First-principles data

ordered In0.5Al0.5N [Pna2_1] by r²SCAN => density 5.55 g/cm³, energy above competing phases 14 meV/atom, cohesive energy 4.74 eV/atom
Na4Pt7Ga6 [Im-3m] by r²SCAN => density 10.91 g/cm³, energy above competing phases 60 meV/atom, cohesive energy 4.17 eV/atom, states at Fermi level 0.19 per eV per atom